Simulation summary

Task: estimate the r²SCAN result for H in an interstitial position (H(i)) in BiInO4 in Cmmm.
Answer: binding energy (BE) of one additional H atom 1.58 eV, partial atomic volume of a single added H atom 6.9 Å³ and change in total cell magnetisation on addition of one hydrogen atom 0.00 Bohr magnetons

Q: What does r²SCAN give for H in an interstitial position (H(i)) in ScHf5 in P-62m?
A: The binding energy (BE) of one additional H atom is 0.72 eV, the partial atomic volume of a single added H atom is 3.7 Å³ and the change in total cell magnetisation on addition of one hydrogen atom is 0.00 Bohr magnetons.

Q: What does r²SCAN give for interstitial H in Pr7Ni3 in P63mc (remark: 4f moments left out)?
A: The binding energy (BE) of one additional H atom is 0.77 eV, the partial atomic volume of a single added H atom is 6.5 Å³ and the change in total cell magnetisation on addition of one hydrogen atom is 0.00 Bohr magnetons.

Task: estimate the r2SCAN+rVV10 result for H in an interstitial position (H(i)) in Cd4TeSe3 in P-43m (remark: may include the filling of a band).
Answer: binding energy (BE) of one additional H atom -1.76 eV